First-principles data

Task: estimate the rev-vdW-DF2 result for the point defect Cl_Se (site 2 of 3) in Hf₂TaSe₆ [P3̄m1, #164] (1 in 24).
Answer: lattice constant a 3.659 Å, lattice constant c 18.57 Å, mean distance from the doped site to its 3 nearest neighbours 2.767 Å and change in volume per atom 0.806 %

Task: estimate the PBE+D3(BJ) result for NbW3S4Se4 [P3m1].
Answer: lattice constant a 3.244 Å and lattice constant c 24.86 Å

Task: estimate the PBE result for the (110) surface of tetragonal ZnF₂ (10.2 Å film).
Answer: surface energy 0.40 J/m2

In experiments on undoped Si (crystalline, Fd-3m), the band gap is 1.1 eV.
Q: What does r2SCAN give for the point defect P_Si in Si (1.85% P)?
A: The calculated widest gap near the Fermi level is 0.689 eV and the calculated gap between filled and empty levels is 0.000 eV.

Task: estimate the r2SCAN result for a 2D form of TaMo₃Se₈.
Answer: work function 5.47 eV

Task: estimate the PET-OMAD-S (machine-learned potential) result for a neutral Au vacancy in PdAu [R-3m] (32-atom cell, Pd-rich).
Answer: formation energy 1.16 eV

Q: What does PBE give for SnGeSiN₄ [Cm, #8]?
A: The lattice constant a is 10.29 Å, the lattice constant b is 5.993 Å and the lattice constant c is 5.955 Å.

Experimentally, undoped SiO2 (quartz, P3121) has a band gap of 9.0 eV (approximate).
Task: estimate the r2SCAN result for B substituting for Si in alpha-quartz SiO2 [P3121] (16.7% B).
Answer: calculated widest gap near the Fermi level 5.852 eV and calculated gap between filled and empty levels 0.000 eV